Simulation summary

Within r²SCAN, Ir2Si (Fm-3m) is found to have a G-modulus of 68 GPa and a Young modulus of 188 GPa.
Within r²SCAN, Zr3Al (Pm-3n) is found to have a G-modulus of 54 GPa and a Young modulus of 137 GPa. In experiments on Zr3Al (L1_2, Pm-3m), the Young's modulus is 135 GPa.
TiWSi4 (P6422) was studied in r²SCAN, where its G-modulus equals 156 GPa and its Young modulus equals 368 GPa.
Within r²SCAN, LiHoMgWN4 (I-4) is found to have a G-modulus of 40 GPa and a Young modulus of 105 GPa.